HSE06 gives AgAuAl2O4 (No. 187) (remark: doubtful: it includes the strain energy of another functional's geometry) a heat of formation of -2.02 eV atom⁻¹.

PBEsol predicts that Pd8TeS (No. 81) has a D(E) averaged from about 0.2 eV below to about 0.2 eV above EF of 0.465 states/eV per atom.

HSE03 gives MgZn2HgSe4 (No. 5) a calculated band gap of 1.69 eV.

r2SCAN gives WC-type ruthenium monoboride a cell volume per atom of 10.1 Å³ per atom.